First-principles data

TaScPb2O6 (P4/mmm, tetragonal) | DFT-PBEsol (remark: doubtful) | hole mass (harmonic mean over directions): 0.487 m_e
IrFeYSi2 (I-4m2, tetragonal) | MACE-MPA-0 (machine-learned potential) | bulk modulus: 157 GPa
Zn2CuAu (Pmmn, orthorhombic), biaxial ε∥ = -1.6%, (001) plane | DFT-r2SCAN | density of states within about 0.2 eV of the Fermi level: 0.282 states/eV per atom
GaZnRuMn (F-43m, cubic), parallel spins | DFT-r2SCAN | volume: 14 Å³/atom
Ag3Ta5 (Cmm2, orthorhombic) | PET-MAD-S 1.6 (machine-learned potential) | volume: 18 Å³/atom
NS3F (Pc, monoclinic) | rev-vdW-DF2 (remark: doubtful) | hole mass (harmonic mean over directions): 1.716 m_e
Be2PN3 (Cmc21, orthorhombic) | DFT-r2SCAN | hole mass (harmonic mean over directions): 0.963 m_e
Co2InAg3Cu4 (Amm2) | DFT-r2SCAN | net moment: 0.4 μB/atom
Fe2Ca3O5Cl2 (I4/mmm, tetragonal) | mBEEF (remark: doubtful: it includes the strain energy of another functional's geometry) | energy of formation: -2.4 eV/atom
Ge2TeSe6 (C2/m, monoclinic), biaxial ε∥ = -0.8%, (010) plane | r2SCAN+rVV10 | longest distance from Te to its first shell of neighbours: 2.769 Å | strain normal to the (010) plane: 0.359 %
SnZn2Ni4Fe (P4/mmm, tetragonal) | DFT-HSE06 (remark: not the ground state) | net moment: 0.7 μB/atom
MnCs2F6 (P-3m1, trigonal), biaxial ε∥ = +2%, (0001) plane | DFT-PBEsol | net moment: 0.3 μB/atom
C4H9NO3 (P212121, orthorhombic) | DD-PBE0 | calculated band gap: 9.4 eV
D019 GaFe3, biaxial ε∥ = -2%, (0001) plane | DFT-r2SCAN (remark: doubtful: the average over energy may be far from the value at the Fermi level itself, and can even change the other way) | density of states within about 0.2 eV of the Fermi level: 0.451 states/eV per atom
Mo8Ni (I4/mmm, tetragonal) | DFT-HSE06 | calculated band gap: 0.0 eV
AgCa2LiCl6 (R3, rhombohedral) | DFT-r2SCAN | calculated smallest direct gap: 4.320 eV